Calculated properties

| crystal | space group | system | experiment | theory | result |
|---|---|---|---|---|---|
| Li2GeTeO6 | R3 | no spin | - | DFT (r2SCAN) | cell volume per atom 9.4 Å^3/atom |
| monoclinic SbAs3Te6 | Cm, #8 | - | - | r2SCAN+rVV10 | crystal density 6.07 g/cm3; energy above the lowest-energy combination of other phases 12 meV/atom; cohesive energy 2.73 eV atom⁻¹ |
| wurtzite magnesium telluride | P63mc, #186 | - | density = 3.85 g/cm³ (wurtzite); MgTe (phase not stated): cohesive energy = 571 kJ/mol (heats of formation) | DFT (r2SCAN) | crystal density 3.73 g/cm3; energy above the lowest-energy combination of other phases -526 meV/atom; cohesive energy 3.05 eV atom⁻¹ |
| Zr2Ga | I4/mcm | (111) surface | - | DFT (r2SCAN) | surface energy 1.92 J/m^2 |
| B2 MnZn | Pm-3m, #221 | - | - | PBEsol+DMFT at 600 K with a fixed double counting, paramagnetic | energy gap from paramagnetic DMFT 0.0 eV; maximum instantaneous local moment along a single axis (DMFT) 3.40 μB; largest PM-state long-lived site magnetic moment along one axis calculated with DMFT 3.20 μB |
| monoclinic BaP2 | P21/c, #14 | - | - | hybrid DFT (HSE06) | calculated smallest valence-to-conduction band separation at the same k-point 1.15 eV; calculated SOC-corrected band gap 1.15 eV |
| monoclinic K2GeOS2 | C2/m, #12 | - | - | DFT (r2SCAN) | net magnetization 0.00 μB/atom |
| monoclinic V25O32 | C2, #5 | - | - | hybrid DFT (HSE06) | calculated smallest valence-to-conduction band separation at the same k-point 0.93 eV |
| tetragonal TiGa6 | I4/mmm, #139 | - | - | DFT (r2SCAN) | crystal density 6.68 g/cm3; energy above the lowest-energy combination of other phases 71 meV/atom; cohesive energy 3.26 eV atom⁻¹; DOS at the Fermi level 0.37 per eV per atom |
| V2Cr2C3 | Cmcm | (023) surface | - | DFT (r2SCAN) | electron work function 4.06 eV |
| SnI2Br2 | C2/c | (31-2) surface | - | r2SCAN+rVV10 | surface energy 0.12 J/m^2 |
| orthorhombic Pr3OsSi(133) surface | Fmmm, #69 | - | - | DFT (r2SCAN) | electron work function 2.94 eV |
| trigonal ZnMnS2 | P3m1, #156 | - | - | DFT (r2SCAN) | crystal density 3.73 g/cm3; energy above the lowest-energy combination of other phases 17 meV/atom; cohesive energy 3.69 eV atom⁻¹ |
| cubic VCoSb | F-43m, #216 | - | - | DFT (r2SCAN) | ΔE (ZrBeSi-type phase − this phase) 143 meV/atom |
| rhombohedral AlSiTe | R-3m, #166 | - | - | DFT (r2SCAN) | shear elastic modulus 17 GPa; Young's modulus (Y) 41 GPa |
| orthorhombic copper indium selenide | Pna21, #33 | spin polarization neglected | CuInSe2 (I-42d): formation enthalpy = -200 kJ/mol, or -0.52 eV/atom | DFT (r2SCAN) | formation energy -0.55 eV atom⁻¹ |
| cubic LiWRu2(331) surface | Fm-3m, #225 | - | - | DFT (r2SCAN) | surface energy 2.66 J/m^2 |
| hexagonal Lu2Co2Cl | P63/mmc, #194 | - | - | DFT-PBEsol | cell volume per atom 19.0 Å^3/atom |
| monoclinic CuGe2P3 | Cc, #9 | - | CuGe2P3 (phase not stated): band gap = 0.9 eV (298 K) | hybrid DFT (HSE06) | calculated energy gap 0.64 eV |
| Ti3GeN2 | P63/mmc | - | - | DFT (r2SCAN) | shear elastic modulus 125 GPa; Young's modulus (Y) 313 GPa |
| tetragonal DyScSb | P4/nmm, #129 | - | - | DFT (r2SCAN) | cell volume per atom 25.5 Å^3/atom |
| rhombohedral V4Mo3Al | R3m, #160 | - | - | DFT (r2SCAN) | cell volume per atom 14.3 Å^3/atom |
| monoclinic Ti5Te8(010) surface | C2/m, #12 | - | - | DFT (r2SCAN) | electron work function 4.60 eV |
| trigonal HfZrN | P3m1, #156 | - | - | DFT (r2SCAN) | incompressibility 163 GPa |